Calculated properties

Within PBEsol, rutile SnO$_{2}$ is found to have a ρ of 6.829 g cm⁻³, a nearest-neighbor distance averaged over all atoms of 2.067 Å, a lattice parameter a of 4.773 Å, a unit-cell edge length c of 3.217 Å and a Sn-site bond length averaged over the 6 nearest neighbours of 2.071 Å. In experiments on it, the density is 6950 kg/m³, or 6.95 g/cm³ (tetragonal, 293 K) and a = 4.737, c = 3.185 Å (tetragonal).
Within r2SCAN+D3(BJ), ZrSnS$_{2}$Se$_{2}$ [Cm, no. 8] (-2.4% isotropic strain within the (100) plane) is found to have a mean density of states in a window of roughly ±0.2 eV centred on E$_{F}$ of 0.066 states/eV per atom, a strain energy of 12.72 meV atom⁻¹ and a ⟨σ$_{∥}$⟩ (tension positive) of -3.498 GPa.